Simulation summary

Within r2SCAN meta-GGA, CrRuRh2 [I4/mmm] is found to have a perceptual lightness L* of 88, a redness (a*) of -1, a CIELAB b* of 4 and a chroma in the CIE L*a*b* colour space of 4.
Within r2SCAN meta-GGA, Pd2OCl2 [I41/amd] is found to have a m_e* (∥ ab) of 3.0 m0 and an electron m* (∥ c) of 0.96 m0.
Within r2SCAN meta-GGA, GaAu3 [Imm2] is found to have a reflectivity at 450 nm of 58 %, a reflectivity at 550 nm of 66 %, a reflectivity at 633 nm of 75 % and a reflectivity at 650 nm of 76 %.
Within r2SCAN meta-GGA, WBi2O6 [C2/m] is found to have an electron effective mass m* of 2.20 m0.
Sr4Ba2Sb3F2 [I4/mmm] was studied in r2SCAN+rVV10, where its imaginary part of the dielectric constant due to interband transitions at 3 eV equals 6.8 and its imaginary part of the dielectric constant due to interband transitions at 5 eV equals 6.1.
Within HSE06 hybrid DFT, PaYNa2Te4 [P2/m] is found to have a calculated VBM–CBM gap of 0.00 eV.
ZnSO4 [I-4] was studied in r2SCAN meta-GGA, where its C11 equals 33.1 GPa, its C12 equals 2.2 GPa, its C13 equals 18.7 GPa, its C33 equals 34.1 GPa, its C44 equals 12.8 GPa and its C66 equals 9.7 GPa.
Within r2SCAN+rVV10, ZrPbTl2Te4 [C2/c] is found to have a cell volume per atom of 33.3 Å^3/atom.